Simulation summary

* HfZrNb₂O₈ (P-4m2), biaxial ε_∥ = +1%, (001) plane: DFT (PBE) energy relative to the unstrained cell 3.574 meV/atom, mean in-plane stress, positive in tension 5.473 GPa
* In₃GaSe₄, atomically thin sheet, under an in-plane biaxial strain of +2%: PET-OMat-S (machine-learned potential) energy relative to the unstrained cell 5.644 meV/atom, mean in-plane stress, positive in tension 1.239 N/m
* Cs2RbBiF6 (Fm-3m): DFT (PBE) (remark: without LO-TO splitting) highest zone-center phonon frequency 440 cm-1
* RbBe₂BO₃F₂ (R32), [0001] axis strained uniaxially by -2%: DFT (PBEsol) hole mass (harmonic mean over directions) 2.590 m_e, energy relative to the unstrained cell 0.565 meV/atom, uniaxial stress, positive in tension -0.631 GPa
* Sn2SiGeO8 (Pmmm), -0.5% biaxial strain in the (001) plane: PET-OMat-S+D3(BJ) (machine-learned potential) volume 11 Å³/atom
* VNbN₂ (P-3m1): DFT-LDA volume 9 Å³/atom
* GeSiO4 (Pc), +3% biaxial strain in the (001) plane, other dimensions held: DFT-LDA energy relative to the unstrained cell 3.376 meV/atom, mean in-plane stress, positive in tension 1.575 GPa
* ZrGeO4 (P4/nbm): TASK (remark: doubtful) hole mass (harmonic mean over directions) 2.014 m_e